First-principles data

YIn2Al (P4/mmm, tetragonal) was studied in GGA-PBEsol, where its B0 equals 67 GPa.

Within HSE06, TaHfInC (P-6m2, hexagonal) is found to have a B0 of 168 GPa.

Sc4InN5 (I4/m) was studied in PET-OMat-S (machine-learned potential), where its B0 equals 183 GPa.

FrTlIBr (P2/m) was studied in GGA-PBEsol, where its B0 equals 15 GPa.

Within GGA-PBEsol, Ta3W2Nb (Cmm2) is found to have a B0 of 233 GPa.

Al4PAs3 (C2/m, monoclinic) was studied in HSE06, where its B0 equals 96 GPa.

Within GGA-PBEsol, Sn2GePb5 (R3m, rhombohedral) is found to have a B0 of 35 GPa.

Within GGA-PBEsol, ReNi8 (I4/mmm, tetragonal) is found to have a B0 of 252 GPa.